Relaxed structures from a DFT study of Sn on Ga's site next to a vacancy of Zn in InGaZnO4 (P2/m)

They can include metastable forms and reference structures, such as a clean host or a free molecule. Learned potentials proposed many of the starting structures, and made any amorphous part.

A periodic cell (Ga23In24O96SnZn23, charge +2, net moment 1 μB), relaxed in HSE06:
167
Lattice="-6.6269 -7.6318 8.5523 -6.6422 7.5823 -8.6074 -3.3892 -9.5682 -8.6349" pbc="T T T"
O -9.902 -2.063 -14.901
Ga -8.349 -2.97 -14.526
O -13.377 -5.804 -12.834
O -6.728 -5.757 -12.8
O -10.003 -0.082 -12.799
O -9.956 -5.758 -12.692
O -11.63 -2.908 -12.743
O -8.327 -2.944 -12.687
O -8.303 2.82 -12.626
In -11.676 -4.825 -11.761
In -8.324 0.894 -11.653
In -8.362 -4.846 -11.573
In -10.033 -1.988 -11.634
In -6.681 -1.943 -11.558
O -11.699 -6.729 -10.731
O -8.353 -6.756 -10.555
O -6.7 -3.885 -10.632
O -8.394 -1.013 -10.648
O -10.04 -3.881 -10.541
Ga -13.294 -9.524 -8.726
Zn -11.662 -6.688 -8.747
Zn -5.054 -6.717 -8.746
Zn -8.349 -1.007 -8.659
Ga -8.372 -6.743 -8.606
Ga -10.037 -3.885 -8.596
Zn -6.691 -3.864 -8.645
Ga -5.023 -0.997 -8.571
Ga -6.689 1.83 -8.574
O -13.392 -7.678 -8.505
O -6.753 -7.715 -8.451
O -8.42 -4.855 -8.442
O -10.081 -1.993 -8.394
O -6.755 3.713 -8.419
O -9.992 -7.641 -8.33
O -11.656 -4.777 -8.287
O -4.979 -4.784 -8.289
O -6.631 -1.915 -8.311
O -8.297 0.93 -8.269
O -13.513 -9.671 -6.654
O -8.41 -6.738 -6.482
O -10.038 -3.908 -6.462
O -6.773 -9.576 -6.421
O -9.993 -9.543 -6.381
O -14.909 -6.716 -6.428
O -11.613 -6.693 -6.352
O -3.394 -3.898 -6.438
O -11.675 -1.035 -6.356
O -5.056 -1.013 -6.445
O -6.691 1.838 -6.433
O -8.346 4.633 -6.392
O -4.915 4.814 -6.429
O -5.048 -6.651 -6.313
O -13.238 -3.791 -6.261
O -6.628 -3.807 -6.349
O -8.257 -0.963 -6.339
O -9.94 1.865 -6.279
Zn -5.055 -10.556 -6.209
Ga -8.362 -10.508 -6.193
Ga -10.005 -7.664 -6.173
Sn -3.334 -7.674 -6.241
Zn -11.713 -10.518 -6.125
Zn -13.271 -7.722 -6.081
Zn -6.743 -7.671 -6.065
Ga -11.648 -4.807 -6.14
Zn -8.335 -4.811 -6.062
Ga -5.02 -4.762 -6.138
Zn -9.96 -1.971 -6.101
Zn -3.358 -1.952 -6.091
Ga -6.653 -1.928 -6.135
Ga -8.302 0.921 -6.139
Zn -4.984 0.919 -6.036
Zn -6.644 3.767 -6.031
O -10.012 -13.265 -4.176
O -8.376 -10.506 -4.244
O -10 -7.667 -4.228
O -11.643 -4.815 -4.19
O -5.019 -4.805 -4.192
O -6.646 -1.953 -4.194
O -8.303 0.916 -4.199
O -11.696 -10.478 -4.138
O -13.291 -7.712 -4.1
O -6.655 -7.633 -4.085
O -8.286 -4.811 -4.081
O -9.876 -1.992 -4.104
O -3.396 -1.976 -4.098
O -13.277 -1.874 -4.076
O -4.949 0.931 -4.052
O -11.694 0.859 -3.973
In -6.679 -9.566 -3.162
In -11.494 -1.073 -3.159
In -11.69 -12.392 -3.142
In -8.348 -12.373 -3.132
In -10.009 -9.566 -3.127
In -11.643 -6.73 -3.104
In -8.33 -6.727 -3.093
In -5.03 -6.701 -3.067
In -9.945 -3.897 -3.075
In -6.657 -3.853 -3.067
In -1.796 -1.053 -3.141
In -8.261 -0.998 -3.093
In -5.009 -0.99 -3.053
In -9.945 1.881 -3.102
In -6.634 1.882 -3.074
In -13.286 -3.877 -3.048
In -3.369 -3.869 -3.049
In -3.322 1.885 -3.041
O -11.663 -14.354 -2.17
O -8.382 -14.31 -2.056
O -6.695 -11.459 -2.127
O -8.348 -8.643 -2.109
O -9.99 -5.801 -2.08
O -3.382 -5.784 -2.065
O -11.602 -2.93 -2.066
O -6.658 -0.031 -2.069
O -10.017 -11.465 -1.998
O -11.627 -8.62 -1.962
O -5.033 -8.603 -1.96
O -13.29 -5.796 -1.97
O -5.023 -2.907 -2.047
O -9.897 -0.026 -2.007
O -3.291 -0.039 -1.963
O -6.671 -5.756 -1.944
O -8.3 -2.901 -1.945
O -1.693 -2.856 -1.949
O -12.527 -0.511 -1.103
Zn -6.676 -11.426 -0.151
Ga -8.344 -14.281 -0.145
Ga -10.01 -11.492 -0.054
Zn -8.322 -8.624 -0.147
Zn -9.956 -5.797 -0.106
Zn -3.359 -5.753 -0.08
Zn -11.657 -3.052 -0.084
Zn -4.979 -2.872 -0.062
O -11.721 -0.854 -0.137
Zn -6.638 -0.008 -0.084
Ga -5.036 -8.605 -0.034
Ga -6.673 -5.76 -0.026
Ga -8.327 -2.902 -0.015
Ga -1.715 -2.859 0.009
Ga -3.318 -0.037 0.003
O -8.37 -12.424 0.136
O -10.027 -9.605 0.193
O -11.682 -6.744 0.184
O -5.079 -6.738 0.225
O -6.717 -3.888 0.222
O -8.376 -1.004 0.17
O -9.933 -15.118 0.277
O -6.624 -9.509 0.339
O -8.249 -6.702 0.342
O -9.916 -3.859 0.293
O -3.292 -3.837 0.319
O -1.828 -1.055 0.288
O -4.95 -0.923 0.304
O -8.366 -2.879 2.121
O -4.911 -2.821 2.242
O -6.688 -5.754 2.253
O -9.867 -5.727 2.318
O -8.251 -8.577 2.366
Zn -8.294 -12.361 2.546
Ga -6.632 -9.513 2.477
Ga -8.266 -6.702 2.459
Ga -9.93 -3.84 2.452
Zn -6.637 -3.786 2.464
Ga -3.318 -3.825 2.457
Zn -4.996 -6.69 2.559
O -8.211 -6.748 4.501
In -6.632 -5.567 5.377

A periodic cell (Ga23In24O96SnZn23, charge +1), relaxed in HSE06:
167
Lattice="-6.6269 -7.6318 8.5523 -6.6422 7.5823 -8.6074 -3.3892 -9.5682 -8.6349" pbc="T T T"
O -9.934 -2.045 -14.868
Ga -8.37 -2.952 -14.545
O -13.373 -5.809 -12.841
O -6.726 -5.761 -12.807
O -10.012 -0.073 -12.786
O -9.955 -5.763 -12.701
O -11.639 -2.911 -12.736
O -8.337 -2.939 -12.692
O -8.303 2.818 -12.634
In -11.675 -4.831 -11.766
In -8.321 0.892 -11.658
In -8.359 -4.847 -11.593
In -10.036 -1.988 -11.634
In -6.682 -1.952 -11.575
O -11.692 -6.728 -10.736
O -8.39 -1.015 -10.651
O -8.345 -6.756 -10.562
O -6.696 -3.892 -10.641
O -10.036 -3.886 -10.546
Zn -11.678 -6.715 -8.751
Zn -5.069 -6.712 -8.74
Zn -6.693 -3.861 -8.655
Zn -8.348 -1.001 -8.663
Ga -8.378 -6.748 -8.615
Ga -10.037 -3.885 -8.602
Ga -5.019 -0.996 -8.578
Ga -6.672 1.855 -8.583
O -13.407 -7.695 -8.489
O -6.761 -7.715 -8.443
O -8.419 -4.858 -8.441
O -10.075 -1.996 -8.406
O -6.736 3.736 -8.412
O -9.992 -7.652 -8.341
O -11.651 -4.79 -8.295
O -4.985 -4.777 -8.283
O -6.629 -1.913 -8.311
O -8.281 0.939 -8.275
O -13.518 -9.671 -6.629
O -8.42 -6.74 -6.483
O -10.042 -3.901 -6.466
O -6.788 -9.575 -6.416
O -10.002 -9.55 -6.381
O -14.911 -6.716 -6.396
O -11.613 -6.707 -6.372
O -3.4 -3.89 -6.427
O -6.633 -3.803 -6.351
O -11.683 -1.032 -6.412
O -5.052 -1.012 -6.445
O -6.676 1.844 -6.447
O -8.347 4.633 -6.383
O -4.923 4.829 -6.409
O -5.067 -6.642 -6.294
O -13.237 -3.794 -6.284
O -8.26 -0.963 -6.345
O -9.935 1.863 -6.297
Zn -5.067 -10.555 -6.211
Ga -8.373 -10.513 -6.195
Ga -10.01 -7.673 -6.177
Sn -3.345 -7.659 -6.231
Ga -11.648 -4.819 -6.162
Ga -8.29 0.927 -6.156
Zn -11.732 -10.519 -6.143
Zn -13.274 -7.735 -6.096
Zn -6.755 -7.67 -6.055
Zn -8.34 -4.811 -6.071
Ga -5.025 -4.755 -6.131
Zn -9.973 -1.962 -6.083
Ga -6.653 -1.925 -6.141
Zn -3.351 -1.944 -6.074
Zn -6.632 3.776 -6.051
Zn -4.976 0.924 -6.046
O -10.006 -13.316 -4.157
O -8.379 -10.516 -4.243
O -9.998 -7.677 -4.233
O -11.641 -4.848 -4.225
O -5.019 -4.798 -4.185
O -6.639 -1.953 -4.201
O -8.273 0.926 -4.224
O -11.691 -10.492 -4.143
O -13.289 -7.718 -4.106
O -6.656 -7.637 -4.075
O -8.28 -4.814 -4.091
O -9.905 -1.97 -4.096
O -3.36 -1.958 -4.082
O -13.28 -1.893 -4.108
O -4.938 0.93 -4.059
O -11.674 0.87 -3.999
In -11.683 -12.411 -3.156
In -8.348 -12.388 -3.14
In -10.011 -9.575 -3.129
In -6.682 -9.572 -3.147
In -11.642 -6.736 -3.111
In -8.33 -6.73 -3.089
In -13.278 -3.888 -3.074
In -9.947 -3.901 -3.106
In -6.658 -3.851 -3.06
In -3.36 -3.862 -3.052
In -11.518 -1.067 -3.057
In -8.259 -0.995 -3.11
In -4.993 -0.988 -3.058
In -1.748 -1.049 -3.081
In -9.933 1.87 -3.119
In -6.627 1.879 -3.078
In -3.31 1.882 -3.055
In -5.032 -6.698 -3.048
O -11.665 -14.362 -2.16
O -6.699 -11.471 -2.127
O -8.354 -8.65 -2.107
O -9.987 -5.809 -2.095
O -3.374 -5.777 -2.064
O -11.595 -3.03 -2.105
O -6.642 -0.037 -2.078
O -8.359 -14.301 -2.044
O -10.017 -11.477 -2
O -11.63 -8.628 -1.968
O -5.033 -8.606 -1.954
O -13.29 -5.803 -1.977
O -8.301 -2.902 -1.957
O -5.016 -2.903 -2.049
O -9.815 0.01 -2.029
O -3.285 -0.034 -1.956
O -6.674 -5.752 -1.941
O -1.685 -2.872 -1.943
O -12.518 -0.383 -1.339
O -11.718 -0.848 -0.208
Ga -8.343 -14.291 -0.141
Ga -10.011 -11.495 -0.055
Zn -6.678 -11.431 -0.148
Zn -8.326 -8.617 -0.137
Zn -9.966 -5.762 -0.122
Zn -3.355 -5.751 -0.077
Zn -11.669 -2.892 -0.13
Zn -4.985 -2.872 -0.062
Ga -10 0.008 -0.119
Zn -6.673 -0.022 -0.094
Ga -5.039 -8.606 -0.013
Ga -6.678 -5.755 -0.011
Ga -8.342 -2.894 -0.023
Ga -1.704 -2.862 0.01
Ga -3.33 -0.038 0.005
O -8.373 -12.427 0.15
O -10.031 -9.61 0.186
O -11.674 -6.743 0.176
O -5.076 -6.732 0.202
O -6.726 -3.877 0.211
O -8.41 -1.005 0.177
O -9.95 -15.063 0.306
O -6.632 -9.516 0.319
O -8.268 -6.689 0.324
O -9.941 -3.831 0.3
O -3.292 -3.832 0.321
O -1.851 -1.064 0.298
O -4.965 -0.922 0.305
O -8.359 -2.887 2.135
O -6.686 -5.761 2.205
O -4.918 -2.828 2.246
O -8.25 -8.569 2.332
O -9.862 -5.721 2.325
Ga -9.94 -3.828 2.429
Zn -8.295 -12.36 2.535
Ga -6.633 -9.515 2.494
Ga -8.265 -6.699 2.463
Zn -6.642 -3.799 2.484
Ga -3.318 -3.827 2.451
Zn -4.994 -6.692 2.579
O -8.188 -6.756 4.507
In -6.603 -5.617 5.461

A periodic cell (Ga23In24O96SnZn23, net moment 1 μB), relaxed in HSE06:
167
Lattice="-6.6269 -7.6318 8.5523 -6.6422 7.5823 -8.6074 -3.3892 -9.5682 -8.6349" pbc="T T T"
O -9.936 -2.039 -14.866
Ga -8.365 -2.947 -14.568
O -13.368 -5.814 -12.843
O -6.744 -5.753 -12.823
O -10.013 -0.069 -12.781
O -9.966 -5.763 -12.705
O -11.644 -2.912 -12.733
O -8.342 -2.935 -12.705
O -8.302 2.817 -12.646
In -11.682 -4.835 -11.766
In -8.321 0.898 -11.66
In -8.363 -4.844 -11.608
In -10.036 -1.988 -11.639
In -6.681 -1.959 -11.589
O -11.697 -6.733 -10.733
O -8.385 -1.016 -10.659
O -8.362 -6.746 -10.56
O -10.035 -3.888 -10.552
O -6.701 -3.892 -10.645
Zn -11.673 -6.722 -8.75
Zn -5.082 -6.709 -8.734
Zn -6.691 -3.862 -8.661
Zn -8.345 -1.005 -8.67
Ga -6.735 -9.596 -8.624
Ga -8.383 -6.743 -8.615
Ga -10.032 -3.884 -8.608
Ga -5.017 -1.004 -8.579
Ga -6.68 1.853 -8.59
O -13.398 -7.701 -8.461
O -6.773 -7.706 -8.399
O -8.417 -4.856 -8.434
O -10.063 -2.001 -8.421
O -6.733 3.732 -8.395
O -9.987 -7.656 -8.335
O -11.636 -4.8 -8.302
O -4.985 -4.772 -8.264
O -6.629 -1.916 -8.303
O -8.286 0.932 -8.286
O -13.487 -9.671 -6.592
O -8.43 -6.73 -6.465
O -10.041 -3.892 -6.463
O -11.68 -1.032 -6.452
O -6.689 1.839 -6.454
O -6.794 -9.575 -6.39
O -9.996 -9.545 -6.357
O -14.911 -6.721 -6.386
O -11.606 -6.707 -6.365
O -3.399 -3.869 -6.413
O -5.038 -1.02 -6.44
O -8.35 4.635 -6.381
O -4.928 4.826 -6.4
O -5.069 -6.633 -6.275
O -13.232 -3.809 -6.318
O -6.636 -3.801 -6.341
O -8.261 -0.965 -6.341
O -9.935 1.862 -6.313
Zn -5.072 -10.553 -6.207
Ga -8.376 -10.522 -6.179
Ga -10.007 -7.673 -6.156
Sn -3.351 -7.653 -6.223
Ga -11.643 -4.82 -6.162
Ga -8.298 0.924 -6.156
Zn -11.714 -10.533 -6.129
Zn -13.268 -7.733 -6.093
Zn -8.342 -4.804 -6.058
Ga -5.023 -4.744 -6.123
Zn -9.98 -1.955 -6.064
Ga -6.648 -1.923 -6.139
Zn -4.987 0.923 -6.057
Zn -6.635 3.773 -6.056
Zn -6.762 -7.665 -6.046
Zn -3.328 -1.928 -6.02
O -8.386 -10.537 -4.227
O -9.997 -7.68 -4.214
O -11.637 -4.85 -4.228
O -5.008 -4.78 -4.178
O -13.261 -1.928 -4.156
O -6.63 -1.946 -4.2
O -8.277 0.925 -4.226
O -10.01 -13.405 -4.116
O -11.679 -10.513 -4.13
O -13.284 -7.715 -4.102
O -6.659 -7.635 -4.063
O -8.281 -4.808 -4.079
O -9.923 -1.957 -4.082
O -4.967 0.94 -4.077
O -3.287 -1.903 -4.037
O -11.64 0.866 -4.025
In -11.68 -12.44 -3.156
In -8.364 -12.429 -3.137
In -10.008 -9.586 -3.11
In -6.687 -9.578 -3.136
In -11.642 -6.733 -3.1
In -8.329 -6.726 -3.066
In -13.282 -3.876 -3.094
In -9.951 -3.889 -3.1
In -6.65 -3.842 -3.054
In -3.334 -3.826 -3.052
In -8.263 -0.991 -3.113
In -4.972 -0.976 -3.063
In -9.943 1.863 -3.119
In -6.637 1.879 -3.078
In -3.334 1.89 -3.077
In -5.03 -6.687 -3.04
In -11.557 -1.049 -3.028
In -1.655 -0.946 -2.975
O -11.723 -14.349 -2.139
O -6.708 -11.488 -2.128
O -8.353 -8.653 -2.097
O -9.993 -5.799 -2.085
O -3.366 -5.759 -2.07
O -11.604 -3.032 -2.104
O -5.008 -2.891 -2.051
O -6.642 -0.038 -2.079
O -8.35 -14.322 -2.027
O -10.019 -11.495 -1.994
O -11.636 -8.634 -1.971
O -5.026 -8.607 -1.961
O -13.293 -5.795 -1.982
O -8.295 -2.892 -1.961
O -9.807 0.012 -2.011
O -6.67 -5.743 -1.94
O -1.671 -2.878 -1.928
O -3.343 0.005 -1.929
O -12.484 -0.414 -1.234
Ga -8.339 -14.302 -0.136
Ga -10.011 -11.496 -0.051
Zn -6.674 -11.446 -0.147
Zn -8.322 -8.625 -0.112
Zn -9.978 -5.752 -0.104
Zn -3.355 -5.745 -0.082
Zn -11.662 -2.908 -0.131
Zn -4.987 -2.871 -0.062
O -11.628 -0.897 -0.116
Ga -9.962 0.002 -0.104
Zn -6.657 -0.02 -0.099
Ga -5.031 -8.609 -0.014
Ga -6.673 -5.752 0.003
Ga -8.324 -2.89 -0.026
Ga -1.703 -2.86 0.01
O -8.376 -12.435 0.164
O -10.037 -9.617 0.166
O -11.691 -6.753 0.161
O -5.065 -6.734 0.173
O -6.717 -3.867 0.195
O -8.379 -1.005 0.196
O -9.958 -15.05 0.317
O -6.618 -9.532 0.288
O -8.274 -6.685 0.292
O -9.927 -3.808 0.285
O -3.296 -3.827 0.327
O -1.871 -1.062 0.307
O -4.97 -0.929 0.334
O -6.685 -5.771 2.14
O -8.346 -2.902 2.148
O -9.904 -5.703 2.23
O -8.241 -8.573 2.254
O -4.93 -2.839 2.267
Ga -8.292 -6.688 2.432
Ga -9.946 -3.821 2.419
Zn -8.294 -12.358 2.524
Ga -6.63 -9.522 2.486
Zn -6.642 -3.83 2.532
Ga -3.322 -3.83 2.45
Zn -5 -6.695 2.58
O -8.312 -6.683 4.379
In -6.65 -5.747 5.552

A periodic cell (Ga23In24O96SnZn23, charge +1, net moment 2 μB), relaxed in HSE06:
167
Lattice="-6.6269 -7.6318 8.5523 -6.6422 7.5823 -8.6074 -3.3892 -9.5682 -8.6349" pbc="T T T"
O -9.961 -2.021 -14.857
O -13.35 -5.814 -12.846
O -6.708 -5.782 -12.819
O -11.664 -2.932 -12.796
O -8.339 -2.94 -12.827
O -10.012 -0.047 -12.796
O -10 -5.788 -12.728
O -8.309 2.824 -12.641
In -11.681 -4.847 -11.745
In -8.351 -4.826 -11.702
In -10.001 -1.993 -11.73
In -6.688 -1.964 -11.688
In -8.32 0.907 -11.639
O -11.696 -6.746 -10.72
O -6.711 -3.879 -10.69
O -8.377 -1.031 -10.699
O -8.362 -6.727 -10.588
O -10.029 -3.88 -10.615
Ga -13.359 -9.6 -8.652
Zn -11.67 -6.727 -8.724
Zn -5.064 -6.699 -8.739
Ga -10.024 -3.876 -8.654
Zn -6.696 -3.85 -8.704
Zn -8.345 -1.02 -8.708
Ga -6.736 -9.575 -8.639
Ga -8.381 -6.719 -8.642
Ga -5.029 -1.019 -8.595
Ga -6.678 1.825 -8.577
O -13.39 -7.713 -8.468
O -8.416 -4.839 -8.456
O -10.057 -2.004 -8.451
O -6.769 -7.695 -8.419
O -9.971 -7.648 -8.343
O -11.616 -4.793 -8.34
O -4.992 -4.759 -8.289
O -6.64 -1.919 -8.297
O -8.285 0.912 -8.295
O -6.722 3.72 -8.34
O -8.413 -6.714 -6.474
O -10.037 -3.878 -6.463
O -11.677 -1.042 -6.469
O -13.35 -9.582 -6.445
O -6.756 -9.568 -6.433
O -9.954 -9.53 -6.37
O -14.902 -6.705 -6.408
O -11.577 -6.672 -6.372
O -3.397 -3.877 -6.426
O -13.224 -3.824 -6.351
O -5.049 -1.033 -6.429
O -6.701 1.811 -6.437
O -8.34 4.658 -6.407
Ga -14.938 -10.569 -6.253
O -5.064 -6.621 -6.308
O -6.639 -3.8 -6.332
O -8.278 -0.976 -6.324
O -9.922 1.865 -6.326
O -4.925 4.724 -6.318
Ga -8.353 -10.519 -6.177
Zn -5.054 -10.543 -6.199
Ga -9.987 -7.655 -6.152
Sn -3.341 -7.635 -6.234
Zn -11.664 -10.535 -6.109
Zn -13.241 -7.676 -6.058
Zn -6.75 -7.644 -6.06
Ga -11.624 -4.798 -6.149
Zn -8.345 -4.79 -6.054
Ga -5.028 -4.734 -6.13
Ga -6.661 -1.927 -6.128
Ga -8.305 0.899 -6.13
Zn -6.631 3.751 -6.065
Zn -9.989 -1.957 -6.042
Zn -3.336 -1.935 -6.039
Zn -4.986 0.901 -6.047
O -8.36 -10.526 -4.236
O -9.996 -7.667 -4.213
O -11.638 -4.817 -4.201
O -5.014 -4.782 -4.183
O -13.282 -1.973 -4.202
O -6.662 -1.939 -4.18
O -8.303 0.906 -4.189
O -9.999 -13.404 -4.128
O -11.632 -10.526 -4.123
O -13.276 -7.658 -4.077
O -6.661 -7.635 -4.082
O -8.308 -4.789 -4.069
O -9.975 -1.939 -4.052
O -11.611 0.898 -4.077
O -4.967 0.928 -4.06
O -3.31 -1.914 -4.047
In -11.668 -12.443 -3.143
In -8.355 -12.427 -3.144
In -10.001 -9.578 -3.099
In -6.688 -9.562 -3.13
In -11.638 -6.723 -3.074
In -8.336 -6.709 -3.076
In -13.288 -3.868 -3.1
In -9.978 -3.858 -3.065
In -6.666 -3.84 -3.062
In -3.348 -3.831 -3.056
In -8.312 -0.994 -3.064
In -4.992 -0.986 -3.059
In -9.95 1.856 -3.093
In -6.636 1.866 -3.061
In -3.324 1.884 -3.071
In -5.03 -6.688 -3.048
In -11.637 -1.002 -3.019
In -1.666 -0.965 -3.035
O -11.707 -14.356 -2.142
O -6.69 -11.476 -2.142
O -8.351 -8.637 -2.102
O -10.002 -5.776 -2.074
O -3.37 -5.755 -2.064
O -6.663 -0.044 -2.06
O -8.341 -14.321 -2.032
O -9.997 -11.497 -2.001
O -11.647 -8.639 -1.982
O -5.008 -8.628 -2.004
O -13.293 -5.762 -1.96
O -11.66 -2.933 -2.049
O -5.015 -2.896 -2.049
O -9.953 -0.031 -1.953
O -6.67 -5.745 -1.949
O -8.313 -2.892 -1.942
O -1.676 -2.872 -1.913
O -3.324 -0.018 -1.926
Ga -8.32 -14.3 -0.133
Ga -10.005 -11.497 -0.057
Zn -6.662 -11.45 -0.145
Zn -8.325 -8.628 -0.114
Zn -9.973 -5.772 -0.093
Zn -3.349 -5.756 -0.078
Zn -11.65 -2.896 -0.076
Zn -4.99 -2.879 -0.066
Zn -6.644 -0.018 -0.074
Ga -5.021 -8.621 -0.045
Ga -6.674 -5.762 -0.006
Ga -8.326 -2.896 -0.003
Ga -1.696 -2.893 -0.003
O -8.367 -12.432 0.145
O -10.042 -9.618 0.16
O -11.69 -6.769 0.169
O -5.062 -6.744 0.161
O -6.709 -3.876 0.203
O -8.349 -1.009 0.201
O -9.942 -15.064 0.3
O -6.615 -9.531 0.265
O -8.268 -6.694 0.289
O -9.916 -3.839 0.301
O -3.288 -3.827 0.335
O -1.832 -1.06 0.341
O -4.942 -0.935 0.331
O -11.465 -1.033 0.377
O -6.683 -5.78 2.136
O -8.336 -2.908 2.146
O -8.242 -8.587 2.247
O -9.896 -5.742 2.245
O -4.919 -2.837 2.267
Ga -8.281 -6.708 2.439
Ga -9.92 -3.861 2.428
Zn -8.291 -12.352 2.527
Ga -6.625 -9.536 2.461
Zn -4.991 -6.704 2.544
Zn -6.635 -3.839 2.521
Ga -3.322 -3.832 2.458
O -8.301 -6.697 4.383
In -6.639 -5.744 5.54
O -6.673 -7.65 6.509

A periodic cell (Ga23In24O96SnZn23, charge -1), relaxed in HSE06:
167
Lattice="-6.6269 -7.6318 8.5523 -6.6422 7.5823 -8.6074 -3.3892 -9.5682 -8.6349" pbc="T T T"
O -9.944 -2.025 -14.796
O -13.357 -5.813 -12.841
O -6.692 -5.791 -12.809
O -8.325 -2.942 -12.813
O -10.014 -0.035 -12.783
O -9.999 -5.794 -12.691
O -11.665 -2.927 -12.736
O -8.313 2.817 -12.652
In -11.681 -4.839 -11.745
In -8.349 -4.83 -11.719
In -10.003 -2.004 -11.746
In -6.692 -1.974 -11.699
In -8.321 0.906 -11.64
O -11.709 -6.751 -10.714
O -6.709 -3.888 -10.68
O -8.379 -1.034 -10.701
O -8.354 -6.728 -10.577
O -10.01 -3.884 -10.591
Ga -13.362 -9.612 -8.66
Zn -11.669 -6.736 -8.729
Zn -5.063 -6.722 -8.741
Ga -10.015 -3.88 -8.655
Zn -6.692 -3.859 -8.704
Zn -8.343 -1.016 -8.716
Ga -8.369 -6.733 -8.639
Ga -5.032 -1.012 -8.599
Ga -6.681 1.856 -8.586
O -13.388 -7.72 -8.449
O -6.767 -7.71 -8.413
O -8.408 -4.85 -8.427
O -10.052 -2.005 -8.436
O -6.726 3.732 -8.393
O -9.966 -7.652 -8.337
O -11.605 -4.801 -8.33
O -4.994 -4.774 -8.277
O -6.638 -1.924 -8.298
O -8.279 0.915 -8.315
O -8.411 -6.721 -6.459
O -10.035 -3.876 -6.456
O -11.684 -1.036 -6.484
O -6.701 1.819 -6.453
O -13.334 -9.587 -6.408
O -6.776 -9.571 -6.39
O -14.904 -6.715 -6.394
O -11.572 -6.679 -6.365
O -3.402 -3.872 -6.423
O -13.225 -3.832 -6.376
O -5.05 -1.025 -6.436
O -9.913 1.87 -6.353
O -8.344 4.632 -6.389
Ga -14.93 -10.586 -6.289
O -9.955 -9.535 -6.349
O -5.063 -6.63 -6.288
O -6.636 -3.799 -6.329
O -8.273 -0.967 -6.337
O -4.924 4.715 -6.258
Zn -5.051 -10.553 -6.213
Ga -8.349 -10.52 -6.167
Sn -3.34 -7.654 -6.224
Ga -11.623 -4.804 -6.157
Zn -11.66 -10.543 -6.1
Zn -13.24 -7.687 -6.061
Ga -9.985 -7.665 -6.148
Zn -8.344 -4.795 -6.06
Ga -5.028 -4.745 -6.125
Zn -9.99 -1.947 -6.052
Ga -6.661 -1.923 -6.134
Ga -8.302 0.911 -6.141
Zn -4.993 0.916 -6.053
Zn -6.751 -7.665 -6.045
Zn -3.336 -1.928 -6.031
Zn -6.637 3.757 -6.046
O -8.37 -10.538 -4.215
O -9.994 -7.671 -4.204
O -11.641 -4.824 -4.216
O -5.015 -4.777 -4.18
O -13.295 -1.991 -4.234
O -6.662 -1.934 -4.192
O -8.296 0.913 -4.203
O -9.996 -13.411 -4.116
O -11.622 -10.539 -4.106
O -13.273 -7.661 -4.076
O -6.662 -7.628 -4.06
O -8.307 -4.787 -4.073
O -9.971 -1.924 -4.069
O -3.304 -1.904 -4.05
O -11.573 0.921 -4.103
O -4.977 0.939 -4.073
In -11.664 -12.458 -3.132
In -8.355 -12.438 -3.132
In -9.998 -9.586 -3.089
In -6.678 -9.575 -3.124
In -11.64 -6.722 -3.077
In -8.335 -6.708 -3.068
In -13.294 -3.862 -3.101
In -9.984 -3.846 -3.083
In -6.667 -3.832 -3.061
In -3.341 -3.822 -3.054
In -8.317 -0.985 -3.075
In -4.989 -0.974 -3.068
In -9.95 1.86 -3.101
In -6.639 1.876 -3.056
In -3.323 1.881 -3.073
In -5.028 -6.687 -3.035
In -11.656 -0.983 -3.031
In -1.654 -0.954 -2.999
O -11.705 -14.364 -2.139
O -6.706 -11.492 -2.116
O -8.35 -8.641 -2.094
O -10.003 -5.77 -2.083
O -3.37 -5.749 -2.063
O -11.653 -2.933 -2.091
O -5.02 -2.886 -2.059
O -6.667 -0.04 -2.072
O -8.341 -14.327 -2.019
O -10 -11.506 -1.981
O -11.648 -8.642 -1.983
O -5.002 -8.616 -1.984
O -13.292 -5.768 -1.977
O -8.315 -2.884 -1.955
O -9.944 -0.027 -1.96
O -6.672 -5.734 -1.947
O -1.684 -2.886 -1.934
O -3.35 -0.005 -1.943
Ga -8.321 -14.314 -0.128
Zn -6.663 -11.461 -0.133
Zn -8.326 -8.625 -0.107
Zn -9.981 -5.754 -0.095
Zn -3.345 -5.742 -0.073
Zn -11.654 -2.866 -0.112
Zn -4.986 -2.868 -0.068
Zn -6.64 -0.02 -0.085
Ga -10.009 -11.505 -0.045
Ga -5.02 -8.615 -0.039
Ga -6.676 -5.749 -0.002
Ga -8.33 -2.887 -0.007
Ga -1.695 -2.863 0.006
Ga -3.329 -0.031 -0.007
O -8.375 -12.444 0.167
O -10.048 -9.621 0.158
O -11.696 -6.763 0.152
O -5.066 -6.735 0.158
O -6.713 -3.865 0.186
O -8.34 -1.005 0.197
O -9.942 -15.068 0.314
O -6.614 -9.535 0.263
O -8.273 -6.684 0.272
O -9.921 -3.823 0.285
O -3.296 -3.818 0.318
O -1.859 -1.066 0.306
O -4.95 -0.93 0.329
O -11.437 -1.03 0.389
O -6.691 -5.774 2.124
O -8.338 -2.914 2.147
O -8.248 -8.581 2.215
O -9.907 -5.73 2.218
O -4.922 -2.838 2.272
Ga -8.294 -6.698 2.438
Ga -9.937 -3.849 2.429
Zn -8.294 -12.361 2.523
Ga -6.632 -9.539 2.454
Zn -4.987 -6.693 2.541
Zn -6.635 -3.836 2.537
Ga -3.311 -3.826 2.456
O -8.328 -6.69 4.357
In -6.635 -5.771 5.533
O -6.667 -7.642 6.452
